DFT results

Calculations on the reaction Ga-O + H2 → Ga-H + H-O of one molecule with one Ga-O bond in a-InGaZnO4 (at one 2.11 Å bond picked as typical, with the attacked Ga bonded to 5 O, and the leaving O to 1 Zn, 2 In and 1 Ga at angles of 98°, 110° and 139° to the bond) with transition-state theory on r2SCAN+rVV10 (remark: not checked against measurements; a learned potential made the glass; other bonds change too; may be several orders of magnitude too high; the search is unsure in glasses with a metal; reducing the cations instead may be far more favourable; no tunnelling or back reaction) yield a decadic logarithm of the rate coefficient in s⁻¹ for a molecule in the site neighbouring the bond at 25 °C of -20.2 and a log₁₀ k_eff (effective rate per bond in s⁻¹, equilibrium with 1 bar gas, 25 °C) of -32.8.

Calculations on an O atom (bonded to 2 In, 1 Ga and 1 Zn; 3.65 Å from the defect) at interstitial H (charge -1; as a hydroxyl; nearest metals Ga at 2.4 Å, Zn at 2.5 Å, Zn at 2.5 Å, In at 2.5 Å and Zn at 2.6 Å) in amorphous oxide with a metal composition of In:Ga:Zn = 2:1:3 with DFT-r2SCAN (remark: not checked against measurements; a learned potential made the glass; it may ionize in a larger cell; metals trap two of the electrons, and in HSE06 such forms are almost never as stable as charge +1; includes a lasting rearrangement of the glass; without the cell's charged background, about 0.2 eV higher per unit of positive charge; with the core hole its sign may differ) yield an O 1s XPS binding energy shift (initial-state approximation) referenced to the mean of all O sites in the defect-free film of 0.51 eV and an initial-state ΔBE(O 1s) vs. the same atom without the defect of 0.03 eV.

Calculations on an O vacancy with added NH near the interface of amorphous SiO2 on amorphous InGaZnO4 (model 2) (0.5 Å into the amorphous InGaZnO4 from interface 2) with HISS (remark: one site in one model; the defect moves or rebonds away from this site; a lower structure may be missing; not checked against measurements) yield a NH binding energy referenced to the isolated radical (Fermi level at the center of the amorphous InGaZnO4 bandgap, positive if favorable) of 2.11 eV and a NH binding energy E_b (vs. free radical, E_F at the a-InGaZnO4 CBM, positive = bound) of 5.66 eV.

Calculations on a Hf atom (in C6H20HfLaN3O2; bonded to O and 3 N) of the adsorbed product of the step La-O-H* + Hf(NMe2)4 → La-O-Hf(NMe2)3* + HNMe2 (earlier: LaCp3 binds at O-H and loses Cp as CpH, then H2O replaces the grafted group's Cp with OH, releasing CpH (twice)) on (101) surface of α-cristobalite SiO2 with a single-silanol density of 4.9 nm⁻² (adsorption density 0.61 nm⁻²) with PBEsol ΔSCF on r2SCAN+rVV10 geometries (remark: not checked against measurements; the product may have lower forms; less sure, as electrons probably drifted into a level that the hole pulls down; less sure for a transition metal in a compound) yield a Hf 4f7/2 core-level shift referenced to Hf bound to 4 N in gaseous TDMAH of 0.39 eV.

Calculations on an inhibitor layer of imidazole (bound by imidazole + OH* → C3H3N2* + H2O) on OH-terminated amorphous HfO2 (6.7 OH nm⁻²) (1.19 nm² supercell) with rev-vdW-DF2//r2SCAN+rVV10 (remark: r2SCAN+rVV10 missed its lab check on layers' densities and losses; one patch of a glass that a learned potential made; the full layer is unfavourable at 200 °C and 100 Pa) yield an incremental reaction energy per molecule from 2.5 to 3.3 molecules per nm² of 0.52 eV and an incremental reaction energy per molecule from 3.3 to 4.2 molecules per nm² of 0.82 eV.

With B3LYP-D4/C-PCM, we obtain for the hydrolytic cleavage of Si(OSiH3)2(CH3)-OSiH3 (model cluster for low-k SiOCH) at its Si–O bond with the aid of HF in aqueous medium (direct mechanism with no adduct intermediate, 3 additional explicit waters, etchant concentration 1 mol/L) (remark: this method missed its lab check) a free-energy increase ΔG at 25 °C between the two states identified by ωB97M-V as setting the barrier of 109.2 kJ/mol.

Calculations on an adlayer of TiCp on Si-terminated TiSi(210) (axes b < c < a) (surface cell area 0.97 nm²) with rev-vdW-DF2 (remark: not checked against measurements; the program warned about an electronic state) yield an average formation energy per adsorbed species at 3.1 per square nanometre, referred to solid titanium and the gases CH4 and H2 of 4.19 eV.

With r2SCAN+rVV10//rev-vdW-DF2, we obtain for CHCN adsorbed on the Si-terminated CoSi2(111) surface (remark: the same calculation in rev-vdW-DF2 missed its lab check) a formation energy relative to CH4(g), NH3(g) and H2(g) of 3.78 eV.